DFT results

rMS-RPBEl predicts that Ni$_2$PdPtSi$_2$ (P4mm) has a volume of 12.6 Å³/atom.

PBEsol gives AlBa$_2$O$_6$Ru (Fm-3m) ([110], [001] shear strain component = +3%) (remark: not the ground state) a net magnetic moment of 0.28 μB/atom.

PBEsol predicts that HfGeS (P4/nmm) has a bulk modulus of 139 GPa.

PET-MAD-S 1.6 (machine-learned potential) gives Al$_4$Ru$_3$Zn (Pmmm) a lowest optical phonon at the zone centre (negative if imaginary) of 111.5 cm⁻¹.

LDA predicts that TaZnZr (Imma) (lattice parameters set to ZrTaAl values) has a density of states within about 0.2 eV of the Fermi level of 1.026 states/eV per atom.

rVV10 predicts that Se$_3$TeTiW (P3m1) has a computed band gap of 0.00 eV.

PET-OMat-S (machine-learned potential) predicts that CdHgZn2Te4 (Amm2) has a shear modulus (Hill average) of 17.02 GPa, a Young's modulus (Hill average) of 44.39 GPa, a Poisson's ratio (Hill average) of 0.304, a longitudinal speed of sound in a polycrystal of 3.171 km/s, a transverse speed of sound in a polycrystal of 1.682 km/s and an elastic Debye temperature of 174.6 K.

MS2 gives Na2AlGaSe4 (I-4) (remark: doubtful: it includes the strain energy of another functional's geometry) a formation energy of -1.02 eV/atom.

PET-MAD-S 1.6 (machine-learned potential) predicts that Cu$_4$PdSn (F-43m) has a bulk modulus of 123 GPa.

PBEsol predicts that CrPb$_4$ (Im-3m) (remark: not the ground state) has a density of states within about 0.2 eV of the Fermi level of 0.638 states/eV per atom, a spin polarisation near the Fermi level of 50.57 %, a shear modulus (Hill average) of 15.67 GPa, a Young's modulus (Hill average) of 42.33 GPa, an elastic constant C11 of 85.47 GPa and an elastic constant C12 of 28.25 GPa.

HSE06 predicts that Al$_7$Sb (P-6m2) has a volume of 18.1 Å³/atom.

SevenNet-l3i5 (machine-learned potential) predicts that AgCu$_7$ (P4/mmm) has a lowest optical phonon at the zone centre (negative if imaginary) of 59.41 cm⁻¹.